Calculated properties

ωB97X-D3(BJ) gives the gas-phase AlH(CH3)2 + AlI3 ligand-exchange product complex before dissociation into AlH(CH3)I and Al(CH3)I2 (in the singlet electronic state) an order of the additional hydrogen-aluminum bond between the two reacting species from Mayer analysis of 0.47 and a sum of Hirshfeld atomic charges Σq over the fragment from reactant 1 of -0.04 e.